compound & case & method & remark & result \\
\hline
perovskite PbSnO3 & stress-free, space group R3c, pseudocubic axes a ≤ b ≤ c, single domain at 0 K and fixed strain & GGA-PBEsol & not checked against measurements; the cell is polar, so this may be a frozen ferroelectric's response & effective k value along b over ±1 MV/cm 52.3; change in b-axis polarization from 0 to 1 MV/cm, for the stiffer sign of the field 4.10 μC cm⁻²; energy storage density at 1 MV/cm along b, in the stiffer direction 1.99 J/cm³; induced polarization ΔP at E = 1 MV/cm in the more polarizable sense of b 4.98 μC cm⁻²; stored energy density U under an electric field of 1 MV/cm in the more polarizable sense along b 2.58 J/cm³ \\
perovskite CaTiO3 with 1 Bi for Ca and 1 Li for Ca in 8 formula units & lowest arrangement found, stress-free, space group Pm, pseudocubic axes a ≤ b ≤ c, single domain at 0 K and fixed strain & r2SCAN+rVV10 with PBEsol's Born charges and ε∞ & this method missed its lab check; the perovskite cell's tilts and polarity may come from its cation order; the cell is polar, so this may be a frozen ferroelectric's response; r2SCAN+rVV10 overestimates undoped CaTiO3's permittivity & differential permittivity along a averaged over fields from −1 to +1 MV/cm 147; polarization change ΔP along a under an applied field of 1 MV/cm 12.96 μC cm⁻²; a-axis stored energy density U at 1 MV/cm 5.91 J/cm³ \\
a (111) superlattice of perovskite BaTiO3 and CaTiO3 & 2 and 2 cation planes in turn, stress-free, space group R3, pseudocubic axes a ≤ b ≤ c, single domain at 0 K and fixed strain & GGA-PBEsol & the same calculation in r2SCAN+rVV10 missed its lab check; the cell is polar, so this may be a frozen ferroelectric's response & dielectric constant κ normal to the layers, averaged over the field range ±1 MV/cm 46.9; field-induced polarisation at E = 1 MV/cm out of plane, stiffer polarity 3.66 μC cm⁻²; energy density stored under 1 MV/cm along the superlattice normal, stiffer sense 1.76 J/cm³; polarization change ΔP from a field of 1 MV/cm perpendicular to the layers, in the softer sense 4.48 μC cm⁻²; Ue at 1 MV/cm, field normal to the layers in the softer sense 2.33 J/cm³ \\
perovskite SrZrO3 doped with La and K on the Sr site (1 and 1 per 8 formula units, respectively) & most favorable arrangement found, cell and ions relaxed, space group Pm, pseudo-cubic axes with a ≤ b ≤ c, monodomain fixed-strain response at 0 K & GGA-PBEsol & not checked against measurements; the cell is polar, so this may be a frozen ferroelectric's response & effective k value along b over ±1 MV/cm 38.2; change in b-axis polarization from 0 to 1 MV/cm, for the stiffer sign of the field 3.29 μC cm⁻²; energy storage density at 1 MV/cm along b, in the stiffer direction 1.64 J/cm³; induced polarization ΔP at E = 1 MV/cm in the more polarizable sense of b 3.30 μC cm⁻²; stored energy density U under an electric field of 1 MV/cm in the more polarizable sense along b 1.65 J/cm³ \\
rutile TiO2–SnO2 with (101) superlattice ordering & 1 and 3 cation planes in turn, stress-free, space group Pc, the ideal rutile cell's axes, single domain at 0 K and fixed strain & LDA & the same calculation in r2SCAN+rVV10 missed its lab check; undoped rutile TiO2 comes out much too soft & dielectric constant κ normal to the layers, averaged over the field range ±1 MV/cm 14.8; field-induced polarisation at E = 1 MV/cm out of plane, stiffer polarity 1.22 μC cm⁻²; energy density stored under 1 MV/cm along the superlattice normal, stiffer sense 0.61 J/cm³; polarization change ΔP from a field of 1 MV/cm perpendicular to the layers, in the softer sense 1.22 μC cm⁻²; Ue at 1 MV/cm, field normal to the layers in the softer sense 0.62 J/cm³ \\